First-principles data

formula	theory	bulk modulus [GPa]
spinel MnTi2O4	DFT-r2SCAN	176